formula  space group  method  remark  result
Ba2BiAlS5  Cmc21  r2SCAN+rVV10 and r2SCAN  signs depend on the cell's orientation  piezoelectric stress coefficient e15 0.34 C/m²; piezoelectric stress coefficient e24 -0.06 C/m²; piezoelectric stress coefficient e31 0.07 C/m²; piezoelectric stress coefficient e32 0.26 C/m²; piezoelectric stress coefficient e33 -0.04 C/m²
tetragonal ordered In₀.₅Al₀.₅Sb  I4̄2d, No. 122  r2SCAN+rVV10 and r2SCAN  signs depend on the cell's orientation  piezoelectric stress coefficient e14 -0.07 C/m²; piezoelectric stress coefficient e36 -0.10 C/m²
V4SiSe4S4  F-43m  r2SCAN+U and PBEsol+U  signs depend on the cell's orientation  piezoelectric stress coefficient e14 0.10 C/m²; piezoelectric stress coefficient e16 0.04 C/m²; piezoelectric stress coefficient e21 0.10 C/m²; piezoelectric stress coefficient e22 0.01 C/m²; piezoelectric stress coefficient e23 -0.05 C/m²; piezoelectric stress coefficient e25 0.12 C/m²
triclinic CuNi₂TeO₆  P1, No. 1  r2SCAN+U and HSE06  signs depend on the cell's orientation  piezoelectric stress coefficient e21 0.03 C/m²; piezoelectric stress coefficient e22 -0.17 C/m²; piezoelectric stress coefficient e23 -0.15 C/m²; piezoelectric stress coefficient e24 0.02 C/m²; piezoelectric stress coefficient e25 -0.08 C/m²; piezoelectric stress coefficient e26 -0.02 C/m²